isolated system of one neutral beryllium atom and one neutral bromine atom, putative electronic ground state by scalar-relativistic r2SCAN -> energy of the second-lowest electron configuration found relative to the lowest at r = 0.2 Å 0.73 eV, energy of the second-lowest electron configuration found relative to the lowest at r = 0.25 Å 0.52 eV, energy of the second-lowest electron configuration found relative to the lowest at r = 0.3 Å 0.42 eV, energy of the second-lowest electron configuration found relative to the lowest at r = 0.35 Å 0.51 eV, energy of the second-lowest electron configuration found relative to the lowest at r = 0.4 Å 0.72 eV, energy of the second-lowest electron configuration found relative to the lowest at r = 0.45 Å 0.79 eV
isolated system of one neutral scandium atom and one neutral technetium atom, putative electronic ground state by scalar-relativistic r2SCAN -> energy of the second-lowest electron configuration found relative to the lowest at r = 1.8 Å 0.44 eV, energy of the second-lowest electron configuration found relative to the lowest at r = 2 Å 0.51 eV
isolated system of one neutral phosphorus atom and one neutral rhodium atom, putative electronic ground state by scalar-relativistic r2SCAN -> energy of the second-lowest electron configuration found relative to the lowest at r = 1.3 Å 0.03 eV, energy of the second-lowest electron configuration found relative to the lowest at r = 1.4 Å 0.22 eV, energy of the second-lowest electron configuration found relative to the lowest at r = 1.5 Å 0.32 eV, energy of the second-lowest electron configuration found relative to the lowest at r = 1.6 Å 0.32 eV, energy of the second-lowest electron configuration found relative to the lowest at r = 1.8 Å 0.17 eV, energy of the second-lowest electron configuration found relative to the lowest at r = 2 Å 0.06 eV
isolated system of one neutral scandium atom and one neutral chromium atom, putative electronic ground state by scalar-relativistic r2SCAN -> energy of the second-lowest electron configuration found relative to the lowest at r = 0.3 Å 0.77 eV, energy of the second-lowest electron configuration found relative to the lowest at r = 0.35 Å 0.86 eV, energy of the second-lowest electron configuration found relative to the lowest at r = 0.4 Å 0.54 eV, energy of the second-lowest electron configuration found relative to the lowest at r = 0.45 Å 0.21 eV, energy of the second-lowest electron configuration found relative to the lowest at r = 0.5 Å 0.10 eV, energy of the second-lowest electron configuration found relative to the lowest at r = 0.9 Å 0.32 eV